Computed values

At the PET-OMAD-S (machine-learned potential) level, ZrIr2Si (Cmcm, no. 63) shows a ΔEf of -0.96 eV atom⁻¹.

According to PBEsol, KBiSTe (P21/m, no. 11) has a ΔEf of -0.69 eV atom⁻¹.

According to PET-OMat-S (machine-learned potential), Au8CuAgIn2 (Pmma, no. 51) (superlattice with a 2 + 2 repeat) has a ΔEf of -0.08 eV atom⁻¹.

According to PBEsol, AlGaTe3 (Imm2, no. 44) (superlattice with a 1 + 1 repeat) has a ΔEf of -0.30 eV atom⁻¹.

According to PET-MAD-S 1.6 (machine-learned potential), B2 RuSi has a ΔEf of -0.66 eV atom⁻¹. When RuSi (phase not stated) is measured, the formation enthalpy is -67 kJ/mol (298 K).

At the LAK level, YPd2SiP (I4mm, no. 107) (remark: doubtful: it includes the strain energy of another functional's geometry) shows a ΔEf of -0.90 eV atom⁻¹.

At the rVV10 level, ordered Si0.5Ge0.5S2 (P21, no. 4) shows a ΔEf of -0.58 eV atom⁻¹.

At the PBEsol level, Lu3PbC (Pm-3m, no. 221) shows a ΔEf of -0.60 eV atom⁻¹.